First-principles data

1. Ag1 Cu1 Nb1 (space group P63/mmc, #194): hybrid DFT (HSE06) V/N 15.4 A^3/atom